{"compound": "AgAsF6O2S", "space_group": "P21/c, #14", "method": "r2SCAN", "self-trapped hole level depth [eV]": 1.94, "self-trapped hole (STH) binding energy [eV]": 0.89, "hole polaron migration barrier [eV]": 0.30}
{"compound": "BaO6SnTe", "space_group": "P312, #149", "method": "HSE06", "E_form [eV atom⁻¹]": -1.81}
{"compound": "Ag2In2SiS6", "space_group": "Cc", "method": "r2SCAN", "magnetization M [μ_B/atom]": 0.00}
{"compound": "Li2SiO3", "space_group": "Cmc21", "method": "the study of doping limits (r²SCAN, against HSE06's band edges)", "E_CBM − E_pin for n-type doping [eV]": 0.92, "p-type doping limit above the VBM [eV]": 1.06, "doping limit (lesser of n-type and p-type) [eV]": 0.92}